First-principles data

Crystal & Case & Theory & Remark & d$_{min}$(N_molecule–H_surface) [angstrom] & Bader net charge of the adsorbate [e] \\
\hline
a-SiO$_{2}$ slab with 4.1 surface OH per nm² & tris(dimethylamino)silane adsorbed, 1.45 nm² cell & r²SCAN+rVV10 & one patch of a glass that a learned potential made; the slab has a lower form & 1.69 & 0.16 \\